Computed values

SiGeCOS (Cc) by PW91 (remark: doubtful: it includes the strain energy of another functional's geometry) => mixing energy relative to Ge₂COS and Si₂COS in the Cc structure 12.28 meV atom⁻¹